zinc monoxide (ZnO) (P6₃mc), wurtzite, (0001)[11̄00] shear under constant 2 GPa hydrostatic tension, other stress components relaxed, stress and strain relative to the hydrostatic state by r2SCAN => interatomic distance of the most elongated Zn-O neighbor pair at 17.5% applied shear strain 2.004 Å, interatomic distance of the most elongated Zn-O neighbor pair at 21% applied shear strain 2.013 Å, interatomic distance of the most elongated Zn-O neighbor pair at 24.5% applied shear strain 2.022 Å, interatomic distance of the most elongated Zn-O neighbor pair at 28% applied shear strain 2.036 Å, interatomic distance of the most elongated Zn-O neighbor pair at 31.5% applied shear strain 2.057 Å, interatomic distance of the most elongated Zn-O neighbor pair at 33.3% applied shear strain 2.073 Å